crystal  symmetry  case  method  remark  result
CaMg2PBi  P3m1  (11-20) surface, 4.5 Å film  r²SCAN  -  E_vac − E_CBM 2.91 eV
MoWB  P4/mbm  -  PET-OMat-S (machine-learned potential)  -  heat of formation -0.29 eV/atom
Mg2Y2Cu  Ibam  (100) surface, 12.7 Å film  r²SCAN  -  calculated bandgap 0.00 eV
ordered Hf₀.₂Ti₀.₈C  R3̄m  neutral Vac_C defect (site 3 of 3), vs. pure elements, 40 atoms/cell  r²SCAN+SOC  doubtful: it includes the strain energy of another functional's geometry  defect formation energy 1.20 eV
K₂AgCoH₆(112̄0)  P3̄m1  film thickness 8.4 Å  HSE  -  ionization potential (IP) 4.88 eV
SrSeO₃  P2₁/m  -  HSE12  -  calculated bandgap 5.52 eV
Hf₄Zr₈Ag₃Au  I4/mmm  -  SCAN+rVV10  -  average DOS within approximately ±0.4 eV of the Fermi level 0.828 states/eV per atom
BaMgLaRuO6  I-4  Cs substituting for Ba, 1 in 4  HSE  not the ground state; doubtful: it includes the strain energy of another functional's geometry  substitution energy E_sub 6.43 eV
Te₂SeO₇  Pmn2₁  sheet, 1L nanosheet  HSE06+D3(BJ)  -  calculated bandgap 4.57 eV
KLi₂SbSe₄  I4̄2m  -  HSE  -  a-axis length 7.028 Å; c-axis lattice parameter 8.987 Å; density ρ 3.671 g/cm³; mean nearest-neighbour (NN) spacing 2.624 Å; shortest interatomic contact 2.479 Å
Ta₄FePt(101)  P4/mcc  film thickness 7.9 Å  GGA-PBEsol  -  average DOS within approximately ±0.2 eV of the Fermi level 1.050 states/eV per atom
Ta8Ir  I4/mmm  (110) surface, 6.8 Å film  HSE12s  doubtful: it includes the strain energy of another functional's geometry  surface energy γ 3.02 J m-2
ordered In₀.₅Ga₀.₅N  -  (100) film, ~8 Å slab cut parallel to {11-20} of the hexagonal parent structure, with Al occupying the outermost In sites  r²SCAN  -  ionization potential (IP) 5.67 eV
HfSnS2Te2  P3m1  neutral Te-on-Sn antisite (next to 6 Te), 36-atom cell  HSE06+D3(BJ)  -  average DOS within approximately ±0.4 eV of the Fermi level 0.222 states/eV per atom
WIr₂Al(110)  P4/mmm  film thickness 4.0 Å  r²SCAN  -  mean nearest-neighbour (NN) spacing 2.582 Å; height difference between the highest and lowest nuclei in the film 2.265 Å; shortest interatomic contact 2.581 Å
BaAgPdZn₂  F222  -  HISS  -  atomic volume 22.8 Å³/atom